Formula  Symmetry  Case  Method  Remark  Result
titanium disilicide  Cmcm  interstitial Pt diffusion, axes a < c < b  optB86b-vdW on r2SCAN geometries  not checked against measurements  migration barrier (along [100]) 2.56 eV; migration barrier (within the (010) plane) 2.61 eV; upper bound on the migration barrier (in all three dimensions) 3.55 eV; solution energy at the highest saddle (against bulk Pt) 3.89 eV
vanadium mononitride  P-6m2  Ag diffusion by exchange with a vacancy, on V's site, paired with a vacancy of V  optB86b-vdW on r2SCAN geometries  not checked against measurements; a structure wasn't relaxed in its final electronic state; activation energies built on it missed their lab check  migration barrier (within the (001) plane) 2.75 eV; upper bound on the migration barrier (in all three dimensions) 2.92 eV; top of the highest hop in which the guest moves (above the lowest guest-vacancy pair) 1.73 eV
nickel monoaluminide  Pm-3m  Sc diffusion by exchange with a vacancy, on Al's site, paired with a vacancy of Al  RPBE on r2SCAN geometries  not checked against measurements; an upper bound; activation energies built on it missed their lab check  migration barrier (in all three dimensions) 1.86 eV; top of the highest hop in which the guest moves (above the lowest guest-vacancy pair) 1.04 eV
α-quartz germanium oxide  -  interstitial Br diffusion, path: the lowest for long-range travel along one line, charge -1  DFT (PBEsol)  not checked against measurements  migration barrier 0.23 eV
diffusion of the interstitial O along the coincidence interface of IrAl(110) with Ta-terminated WC-type TaN(0001)  -  matched at 9:16 surface cells, rotated by 5.9°, TaN strained by -0.4% and -4.2%  DFT (PBEsol)  the same calculation in r2SCAN missed its lab check; an idealized interface  migration barrier (along [001]) 2.46 eV; migration barrier (along [1-10]) 2.46 eV; migration barrier in the easiest direction minus the bulk's 2.17 eV; migration barrier in the easiest direction minus the bulk's, plus the segregation energy -1.16 eV
diffusion of the Si self-interstitial along the Σ5 (310)[001] symmetric tilt grain boundary in fluorite CoSi2  -  -  DFT (r2SCAN)  not checked against measurements; the defect's lowest form includes an antisite, and might come apart; may depend on the cell's width  migration barrier (along [1-30]) 2.62 eV
WSi2  I4/mmm  Re migration by the interstitial mechanism  RPBE on r2SCAN geometries  not checked against measurements  migration barrier (within the (001) plane) 1.32 eV; migration barrier (in all three dimensions) 1.90 eV
ruthenium monosilicide  Pm-3m  interstitial Li diffusion  RPBE on r2SCAN geometries  not checked against measurements  migration barrier (in all three dimensions) 0.39 eV; solution energy at the highest saddle (against bulk Li) 5.18 eV; energy of the true interstitial above the lowest form, where it takes a host atom's site 0.34 eV; migration barrier as a true interstitial, never resting on a host atom's site 0.19 eV